Crystal  Space group  Method  Remark  Result
monoclinic NiCu<sub>4</sub>  C2/m  EAM (force field)  -  bulk modulus B 147 GPa
Pb6SeSTe4  Cmmm  PBE  doubtful: it includes the strain energy of another functional's geometry  E<sub>form</sub> -0.41 eV per atom